Calculated properties

Compound; System; Theory; Result
gaseous Os(OH)3⁺; triplet, cation of: trihydroxoosmium; ωB97X-D3(BJ); "osmium–oxygen distance (centre to ligand) 1.792 Å; smallest O–Os–O bond angle 119 degrees; widest angle at osmium between two Os–O bonds 122 degrees"
gaseous OsO⁻; quartet, anion of: osmium monoxide; ωB97X-D3(BJ); Os-O internuclear distance 1.721 Å
gaseous OsO3; name: osmium trioxide; ωB97X-D3(BJ); "osmium–oxygen distance (centre to ligand) 1.680 Å; θ(O–Os–O) 120 degrees"
gaseous OsOCl2; name: dichlorooxoosmium; ωB97X-D3(BJ); "Os-O internuclear distance 1.621 Å; osmium–chlorine distance (centre to ligand) 2.200 Å; θ(Cl–Os–Cl) 113 degrees; Cl-Os-O bond angle 123 degrees"